formula, symmetry, case, functional, remark, magnetic moment per atom [μB/atom]
FeRh2In intermetallic, "P4/mmm, No. 123", spins parallel, LDA, -, 1.04
WCoFe6 intermetallic, "Fmmm, No. 69", -, OFR2, -, 0.99
Ni4Mo3WO16 (nickel molybdenum tungsten oxide), "C2, No. 5", -, r2SCAN, -, 0.33
BaLaFe2O5 (barium lanthanum iron oxide), "P4/mmm, No. 123", spins alternating (001) planes, MS-B86bl, -, 0.02
MnCo4Te6 (manganese cobalt telluride), "R-3, No. 148", -2% biaxial strain in the (0001) plane, PBEsol, not the ground state, 0.29
MgPt2Ni, P4/mmm, spins alternating (100) planes, PBEsol+SOC, doubtful, 0.00
TaCoRh6 intermetallic, "P4/mmm, No. 123", -, HSE06, -, 0.41
CrPd8 intermetallic, "I4/mmm, No. 139", spins ferromagnetic, rVV10, -, 0.25
V2Ti4C3N3, P3m1, -, HSE06, -, 0.21
LaCrO4, I41/a, spins alternating (001) planes, HSE06, -, 0.00
TiMnTe4 (titanium manganese telluride), "P-3m1, No. 164", -1.5% biaxial strain in the (0001) plane, rev-vdW-DF2+SOC, -, 0.42
CdCoOS, P4/nmm, -, v2-sregTM, -, 0.57